Calculations on a nanosheet of BN (boron nitride) (-1.5% biaxial strain in its plane) with GGA-PBE yield an ionization energy of 5.76 eV.
With HSE, we obtain for a nanosheet of HfSeTe an ionization energy of 4.80 eV.
Calculations on a nanosheet of HfSe2 (hafnium diselenide) (+0.5% biaxial strain in its plane) with GGA-PBE yield an ionization energy of 6.48 eV.
Calculations on a nanosheet of ordered Hf0.75Zr0.25Se2 (+1.5% biaxial strain in its plane) with PBE0@PBE yield an ionization energy of 6.55 eV.
Calculations on a nanosheet of S4SnTi (+3% uniaxial strain along a shortest lattice vector) with GGA-PBEsol yield an ionization energy of 6.49 eV.
Calculations on a sheet of MoSTe (-1.5% biaxial strain in its plane) with GGA-PBE (remark: doubtful) yield an ionization energy of 4.45 eV.
Calculations on a sheet of SnGeRhVS6 with GGA-PBEsol (remark: doubtful) yield an ionization energy of 4.17 eV.
Calculations on a nanosheet of ordered GaTe0.5Se0.5 with GGA-PBE (remark: doubtful) yield an ionization energy of 5.19 eV.
Calculations on a nanosheet of ordered Sn0.5Ge0.5S0.5Se0.5 (+4% biaxial strain in its plane) with PW91 (remark: doubtful) yield an ionization energy of 5.29 eV.
Calculations on a sheet of SnTe with DFT-LDA yield an ionization energy of 4.09 eV.
With GGA-PBEsol, we obtain for a nanosheet of ordered H2Mg0.5Cd0.5O2 an ionization energy of 4.09 eV.
Calculations on a nanosheet of BiGeSbTe4 (+3% uniaxial strain along a shortest lattice vector) with HSE06@PBE (remark: doubtful) yield an ionization energy of 4.80 eV.
With DFT-LDA, we obtain for a nanosheet of WS2 (tungsten disulfide) an ionization energy of 5.95 eV.
With HSE, we obtain for a nanosheet of Cl6FeSc (+1% biaxial strain in its plane) an ionization energy of 8.75 eV.
Calculations on a sheet of HfSSe (+3.2% uniaxial strain along a shortest lattice vector, other dimensions held) with GGA-PBEsol (remark: doubtful) yield an ionization energy of 5.71 eV.
With r²SCAN+D3(BJ), we obtain for a sheet of BiSbSeTe2 (+1% biaxial strain in its plane) (remark: doubtful) an ionization energy of 5.35 eV.
Calculations on a nanosheet of ordered GeTe0.5Se0.5 (+2% uniaxial strain along a shortest lattice vector, other dimensions held) with rSCAN (remark: doubtful) yield an ionization energy of 4.73 eV.
Calculations on a sheet of CuBr with HSE yield an ionization energy of 6.31 eV.
With GGA-PBE, we obtain for a nanosheet of ZrS2 (zirconium disulfide) (+2% biaxial strain in its plane) an ionization energy of 6.58 eV.
Calculations on a sheet of GeTaVS6 (+6% uniaxial strain in its plane, at right angles to a shortest lattice vector, other dimensions held) with GGA-PBE yield an ionization energy of 5.80 eV.
Calculations on a nanosheet of HgSeSnTe (+0.75% biaxial strain in its plane) with GGA-PBE (remark: doubtful) yield an ionization energy of 4.70 eV.
Calculations on a nanosheet of S4SnZr with optB88-vdW yield an ionization energy of 6.80 eV.
With r²SCAN, we obtain for a nanosheet of ordered VS1.5Se0.5 (+1% biaxial strain in its plane) (remark: doubtful) an ionization energy of 5.97 eV.
Calculations on a sheet of Ge2SSe (-2.4% biaxial strain in its plane) with HSE06@PBE yield an ionization energy of 4.52 eV.
With GGA-PBEsol, we obtain for a nanosheet of Pt2SSe5Sn (remark: doubtful) an ionization energy of 5.59 eV.
With GGA-PBEsol, we obtain for a nanosheet of Sb2Se2Te (-0.8% biaxial strain in its plane) (remark: doubtful) an ionization energy of 5.36 eV.
Calculations on a nanosheet of Ge2P3Si (+4.5% biaxial strain in its plane) with HSE06@PBE yield an ionization energy of 5.94 eV.
Calculations on a nanosheet of ordered W0.5Mo0.5S2 (+1% biaxial strain in its plane) with GGA-PBE yield an ionization energy of 5.76 eV.
With PBE+SOC, we obtain for a nanosheet of ordered Cd0.5Zn0.5F2 (+3.6% uniaxial strain along a shortest lattice vector, other dimensions held) an ionization energy of 8.58 eV.
With GGA-PBE, we obtain for a nanosheet of MoS5SeW2 (remark: doubtful) an ionization energy of 5.79 eV.
Calculations on a sheet of MnLa2Se2Te2 with r²SCAN yield an ionization energy of 6.35 eV.
Calculations on a nanosheet of NaBiCl4 (sodium tetrachlorobismuthate) (+4% biaxial strain in its plane) with PBEsol+D3 yield an ionization energy of 7.43 eV.